compound & space group & theory & result \\
\hline
Na2CdMnBr6 & R3 & r2SCAN+U+rVV10 & net spin moment 0.00 μ_B/atom \\
LaCu7Zn5 & Imm2 & r²SCAN & enthalpy of formation -0.12 eV atom⁻¹ \\
triclinic C₃₄H₂₂F₄ & P1̄ & r2SCAN + SOC & Eg (r2SCAN+SOC) 2.15 eV \\
hexagonal BeLiSb & P6₃mc & r²SCAN & average atomic basin volume of lithium from Bader analysis 3.6 Å³; average atomic basin volume of beryllium from Bader analysis 4.2 Å³; average atomic basin volume of antimony from Bader analysis 42.9 Å³ \\
tetragonal As₂La₄Sn & I4̄2d & r2SCAN+rVV10 & zz component of the La electric-field-gradient tensor in its principal axis system -7.59 ×10²¹ V/m²; asymmetry parameter η of the La EFG tensor 0.96; absolute value of eQV_zz/h at the lanthanum nucleus 37.8 MHz; highest nuclear quadrupole resonance frequency of lanthanum 7.31 MHz; zz component of the Sn electric-field-gradient tensor in its principal axis system 0.55 ×10²¹ V/m²; asymmetry parameter η of the Sn EFG tensor 0.00 \\
tetragonal Ga₂MgRh₂ & P4/mbm & r²SCAN & elastic tensor component C11 225 GPa; elastic tensor component C12 144 GPa; elastic tensor component C13 97.4 GPa; elastic tensor component C33 270 GPa; elastic tensor component C44 65.8 GPa; elastic tensor component C66 41.9 GPa \\
tetragonal Ba₅BiGe₂ & I4/mcm & r²SCAN & absolute value of eQV_zz/h at the bismuth nucleus 162 MHz; highest nuclear quadrupole resonance frequency of bismuth 27.0 MHz \\
tetragonal Cl₂CsF₂In & P4/mmm & r2SCAN+rVV10 & hole effective mass in the ab plane 4.1 m_0; c-axis hole effective mass 20 m_0 \\
tetragonal Al₄FeNi₅ & P4/mmm & r²SCAN & enthalpy of formation -0.53 eV atom⁻¹ \\
YScAsTe & R3m & r2SCAN+rVV10 & centre of gravity of the occupied As 4p states with respect to the Fermi energy -3.17 eV; Te 5s electron count per atom (filled states) 1.7; centre of gravity of the occupied Te 5s states with respect to the Fermi energy -12.03 eV; Te 5p electron count per atom (filled states) 4.6; centre of gravity of the occupied Te 5p states with respect to the Fermi energy -3.65 eV \\
monoclinic Br₆Li₂NaSc & C2 & r2SCAN+rVV10 & Sc 3d electron count per atom (filled states) 1.5; Br 4p electron count per atom (filled states) 5.6; occupied Br 4p band center relative to the valence band maximum -1.33 eV \\
monoclinic AgSnSrTe₃ & P2₁/m & r2SCAN+rVV10 & centre of gravity of the occupied Te 5s states with respect to the Fermi energy -10.97 eV; Te 5p electron count per atom (filled states) 4.7; centre of gravity of the occupied Te 5p states with respect to the Fermi energy -2.29 eV \\
orthorhombic Au₂InPtSr & Imm2 & r²SCAN & V/N 22.8 Å^3/atom \\
orthorhombic MgSc₃Zn & Cmcm & r²SCAN & ωp 2.21 eV; root-mean-square Fermi velocity 2.17 ×10⁵ m/s; resistivity–mean free path product (ρλ) 26.0 ×10⁻¹⁶ Ω m²; lowest plasma frequency ωp 1.78 eV; plasma frequency along the direction where it is highest 2.43 eV; ρ × λ (best axis) 21.3 ×10⁻¹⁶ Ω m² \\
rhombohedral Al₇Pd₂Zr₃ & R3̄m & r²SCAN & elastic tensor component C11 253 GPa; elastic tensor component C12 62.3 GPa; elastic tensor component C13 75.1 GPa; elastic tensor component C33 268 GPa; elastic tensor component C44 82.3 GPa; elastic tensor component C14 -3.4 GPa \\
rhombohedral BrHHfTe & R3m & r2SCAN+rVV10 & Hf 5d electron count per atom (filled states) 3.0; occupied Hf 5d band center relative to the valence band maximum -3.45 eV; H 1s electron count per atom (filled states) 1.1; occupied H 1s band center relative to the valence band maximum -5.27 eV; Te 5s electron count per atom (filled states) 1.8; occupied Te 5s band center relative to the valence band maximum -10.52 eV \\
tetragonal CuNi & I4₁/amd & r²SCAN & average atomic basin volume of nickel from Bader analysis 11.0 Å³; average atomic basin volume of copper from Bader analysis 10.8 Å³ \\
triclinic Rb₂W₂O₃(O₂)₄·3H₂O & P1̄ & r²SCAN & bulk modulus K 24 GPa \\
trigonal C₂Cr₃Ga₂Ti & P3m1 & r²SCAN & fractional change in magnetic moment per fractional change in volume 1.41; inverse volume compressibility 136 GPa \\
orthorhombic Ce₂N₅TiY & Cmc2₁ & r²SCAN & electron DOS mass mde 7.2 m_0; conduction band effective density of states Nc at room temperature 4.9e+20 cm^-3; energy separation between the two lowest conduction bands 0.00 eV; hole effective mass mp* 2.2 m_0; hole DOS effective mass 2.9 m_0; VB effective density of states at room temperature 1.3e+20 cm^-3 \\
BaAu4In2 & I4/mcm & r²SCAN & hyperbolic bandwidth 0.00 eV; mean interband ε″ (800–2500 nm) 22 \\
tetragonal Mo₅TaV₄ & P4/mmm & r²SCAN & nearest-neighbour bond length d(V–Mo) 2.65 Å; nearest-neighbour bond length d(Ta–Mo) 2.75 Å \\
tetragonal GeZnZr & P4/nmm & r²SCAN & mean interband ε″ (800–2500 nm) 32 \\
Pb4SnPoS4 & R3m & r2SCAN+rVV10 & calculated electronic band gap 0.38 eV \\
trigonal Al₇Mg₂ & P3̄1m & r²SCAN & V/N 17.3 Å^3/atom \\
CeReB4 & Pbam & r²SCAN & Ce 5d electron count per atom (filled states) 2.3; centre of gravity of the occupied Ce 5d states with respect to the Fermi energy -4.02 eV; Ce 4f electron count per atom (filled states) 1.0; centre of gravity of the occupied Ce 4f states with respect to the Fermi energy -1.13 eV; Re 5d electron count per atom (filled states) 5.6; centre of gravity of the occupied Re 5d states with respect to the Fermi energy -3.16 eV \\
monoclinic Ge₄La₃Pd₂ & C2/m & r²SCAN & reflectance at a wavelength of 450 nm 43 %; reflectance at a wavelength of 550 nm 42 %; reflectance at a wavelength of 633 nm 44 %; reflectance at a wavelength of 650 nm 44 % \\
monoclinic PaRb₂Se₆Y₂ & C2/m & HSE & calculated minimum direct energy gap 2.13 eV \\
monoclinic Fr₂HgTe₂ & C2/m & r2SCAN+rVV10 & zz component of the Fr electric-field-gradient tensor in its principal axis system 19.7 ×10²¹ V/m²; asymmetry parameter η of the Fr EFG tensor 0.31; zz component of the Te electric-field-gradient tensor in its principal axis system 52.2 ×10²¹ V/m²; asymmetry parameter η of the Te EFG tensor 0.16 \\
Sc6InSn & P4/mmm & r²SCAN & fractional change in magnetic moment per fractional change in volume 0.23; inverse volume compressibility 67.6 GPa \\
K2PbZn2S4 & C2/m & r2SCAN+rVV10 & mh* along b 0.61 m_0; effective hole mass along a direction tilted 10° from the c axis 0.95 m_0; hole effective mass mh* at 10° from the (100) normal 6.6 m_0 \\
orthorhombic Al₂Ga₃Y₂ & Cmcm & r²SCAN & ε′(633 nm) -0.25; imaginary relative permittivity (2nk) at 633 nm 32 \\